First-principles data

Crystal & Space group & Method & Remark & Energy of mixing ΔE$_{mix}$ (reference states: Sr$_{3}$CaS$_{4}$ and Ba$_{3}$CaS$_{4}$, both in space group Cmmm) [meV per atom] \\
\hline
BaSr2CaS4 & Cmmm & LDA & doubtful: it includes the strain energy of another functional's geometry & -2.668 \\